Calculated properties

Rh(001)/rutile-structured GeO2(100) interface by r²SCAN+rVV10 with HSE06 band edges -> φBn 0.809 eV
a-Si0.8Ba0.2O1.8 on top of GaN by r²SCAN with hybrid band edges (remark: a learned potential made the glass; this method failed a lab check: barrier for electrons) -> conduction-band offset ΔEc (Si0.8Ba0.2O1.8 relative to GaN) 3.07 eV
I4/mcm Cr5B3(112) on Pnnm Bi2O2S(110) by r²SCAN+rVV10 with HSE06 band edges (remark: this method failed a lab check: a barrier's change between two metals on one substrate) -> φBn -0.563 eV, φBp 1.90 eV
cubic Sc3InN(100)/orthorhombic PtGeSe(010) stack by r²SCAN+rVV10 with HSE06 band edges (remark: this method failed a lab check: a barrier's change between two metals on one substrate) -> φBn 0.499 eV, φBp 0.399 eV
hexagonal AuSn(10-10)/orthorhombic InGaN2(010) [wurtzite (10-10)] stack by r²SCAN+rVV10 with HSE06 band edges (remark: this method failed a lab check: a barrier's change between two metals on one substrate) -> φBn 0.0710 eV, φBp 1.52 eV
TiN contact to InP(001) by r²SCAN with HSE06 band edges (remark: this method failed a lab check: a barrier's change between two contacts on one III–V crystal; this method failed a lab check: a barrier's change between two nitrides or other such compounds on Si or Ge) -> φBn 0.330 eV, φBp 1.01 eV
tetragonal NbAs(103)/rhombohedral Ba3As2O8(01-12) stack by r²SCAN+rVV10 with HSE06 band edges (remark: this method failed a lab check: a barrier's change between two metals on one substrate) -> φBn 2.64 eV, φBp 3.63 eV
cubic Au(110)/monoclinic TlAsS2(10-1) stack, fit 3 by r²SCAN+rVV10 with HSE06 band edges (remark: this method failed a lab check: a barrier's change between two metals on one substrate) -> φBn 0.749 eV, φBp 1.41 eV
orthorhombic BaPd(010)/cubic BP(110) stack by r²SCAN+rVV10 with HSE06 band edges (remark: this method failed a lab check: a barrier's change between two metals on one substrate) -> φBn 0.910 eV, φBp 1.04 eV
Ag(111)/baddeleyite-structured HfO2(−111) interface by r²SCAN+rVV10 with HSE06 band edges -> φBn 1.86 eV
Cmcm YGe(010) on Pmn21 Cu2MgSiSe4(010) by r²SCAN+rVV10 with HSE06 band edges (remark: this method failed a lab check: a barrier's change between two metals on one substrate) -> φBn 0.993 eV, φBp 1.12 eV
orthorhombic ZrSi2(010)/trigonal GeO2(10-11) stack, fit 2 by r²SCAN+rVV10 with HSE06 band edges (remark: this method failed a lab check: a barrier's change between two metals on one substrate) -> φBn 0.512 eV, φBp 4.92 eV
cubic Pd(111)/hexagonal Al5C3N(0001) stack by r²SCAN+rVV10 with HSE06 band edges (remark: this method failed a lab check: a barrier's change between two metals on one substrate) -> φBn 1.16 eV, φBp 1.14 eV
cubic Al(111)/cubic Ar(111) stack by r²SCAN+rVV10 with HSE06 band edges (remark: this method failed a lab check: a barrier's change between two metals on one substrate) -> φBn 3.46 eV, φBp 6.95 eV
rhombohedral PdCoO2(0001)/trigonal GeO2(01-11) stack, fit 3 by r²SCAN+rVV10 with HSE06 band edges (remark: this method failed a lab check: a barrier's change between two metals on one substrate) -> φBn 1.32 eV, φBp 4.11 eV
cubic Al(111)/hexagonal Si3N4(0001) stack by r²SCAN+rVV10 with HSE06 band edges (remark: this method failed a lab check: a barrier's change between two metals on one substrate) -> φBn 3.79 eV, φBp 2.00 eV